Calculated properties

Cl_i in low-density a-InGaZnO₄ (ρ = 5.53 g/cm³), charge -1, as a chloride ion, with Cl bonded to Zn at 2.23 Å, Zn at 2.44 Å; r2SCAN (remark: a learned potential made the glass); highest harmonic wavenumber of the defect's atoms, with the host held: 274 cm-1; Bader charge of that Cl: -0.64 e